| Compound | Space group | Method | Result |
|---|---|---|---|
| calcium iron iridium germanide (Ca₂FeIr₃Ge₄) | P-4m2, no. 115 | DFT (r2SCAN) | N_3d(EF) of Ca in states/(eV·Ca atom) 0.29; N_3d(EF) of Fe in states/(eV·Fe atom) 0.94; N_5d(EF) of Ir in states/(eV·Ir atom) 0.53; N_4s(EF) of Ge in states/(eV·Ge atom) 0.042; N_4p(EF) of Ge in states/(eV·Ge atom) 0.35 |
| CaRuPF | P4/nmm, no. 129 | DFT (r2SCAN) | N_3d(EF) of Ca in states/(eV·Ca atom) 0.098; N_4d(EF) of Ru in states/(eV·Ru atom) 0.60; N_3p(EF) of P in states/(eV·P atom) 0.24; N_2p(EF) of F in states/(eV·F atom) 0.008 |
| InGa₃Al intermetallic | C2/m, no. 12 | DFT (r2SCAN) | N_5s(EF) of In in states/(eV·In atom) 0.097; N_5p(EF) of In in states/(eV·In atom) 0.28; N_4s(EF) of Ga in states/(eV·Ga atom) 0.085; N_4p(EF) of Ga in states/(eV·Ga atom) 0.27; N_3p(EF) of Al in states/(eV·Al atom) 0.21 |
| Y10Sn3As3 | P-62m | DFT (r2SCAN) | N_4d(EF) of Y in states/(eV·Y atom) 0.81; N_5s(EF) of Sn in states/(eV·Sn atom) 0.005; N_5p(EF) of Sn in states/(eV·Sn atom) 0.082; N_4s(EF) of As in states/(eV·As atom) 0.004; N_4p(EF) of As in states/(eV·As atom) 0.052 |